First-principles data

Compound & Space group & Method & Elastic constant (C16) [GPa] \\
\hline
AgAlSnS4 & I-4 & DFT-r2SCAN & -0.2 \\